DFT results

With RPBE//rev-vdW-DF2, we obtain for the reaction BF* → B* + F* on Rh(100) (remark: not checked against measurements) a reaction energy relative to isolated adsorbed species, without coadsorbate interactions of 1.07 eV.
With RPBE//rev-vdW-DF2, we obtain for H–N bond cleavage in adsorbed NH on Ir(100), leaving H* and N* (remark: not checked against measurements) a reaction energy relative to isolated adsorbed species, without coadsorbate interactions of 0.26 eV.
With r2SCAN+rVV10//rev-vdW-DF2, we obtain for the reaction Co(Me-amd)2* → Co(Me-amd)* + Me-amd* on Co/Si-terminated CoSi2(110) (Me-amd: N,N'-dimethylacetamidinate) (remark: this method puts whole depositions too far uphill; may be bound too weakly, as this method favours another spin) a reaction energy relative to isolated adsorbed species, without coadsorbate interactions of -2.49 eV.
Calculations on Hf(NH)F* dissociation to HfNF* + H* on the HfN(100) surface exposing both Hf and N with r2SCAN+rVV10//rev-vdW-DF2 (remark: this method puts whole depositions too far uphill) yield a reaction energy relative to isolated adsorbed species, without coadsorbate interactions of 0.23 eV.
With r2SCAN+rVV10//rev-vdW-DF2, we obtain for the reaction MoCp(CO)(NO)* → Mo(CO)(NO)* + (Cp)* on Mo(111) (remark: this method puts whole depositions too far uphill) a reaction energy relative to isolated adsorbed species, without coadsorbate interactions of -0.09 eV.
With optB88-vdW//rev-vdW-DF2, we obtain for the reaction CCHCH2CHCCHCHC* + O* → CCHCHCHCCHCHC* + OH* on the Pt(111) surface (remark: not checked against measurements) a reaction energy relative to isolated adsorbed species, without coadsorbate interactions of 0.21 eV.